Ta3NbSe3S3 (Pm)
functional: WC
remark: doubtful: it includes the strain energy of another functional's geometry
enthalpy of mixing ΔH_mix from the Pm end members Nb4Se3S3 and Ta4Se3S3: -2.810 meV per atom